Calculated properties

At the DFT-r2SCAN level, Hf2AlSn (P2_1/m) shows an E_f of -0.36 eV per atom.
According to DFT-r2SCAN, Ba4RhSn (C2/c) has an E_f of -0.44 eV per atom.
According to r²SCAN+rVV10, Rb2KNpS4 (P2/m) has an E_f of -1.53 eV per atom.
At the DFT-r2SCAN level, BaScIn2 (P4/mmm) shows an E_f of -0.51 eV per atom.
At the DFT-r2SCAN level, Pd4Ag3Au (I4/mmm) shows an E_f of -0.08 eV per atom.
According to DFT-r2SCAN, Ce5Si4 (P4_12_12) has an E_f of -0.71 eV per atom.
According to DFT-r2SCAN, Ca2PdP3 (P2_1/c) has an E_f of -1.01 eV per atom.
According to DFT-r2SCAN, Ni2PdGe (P4/mmm) has an E_f of -0.21 eV per atom.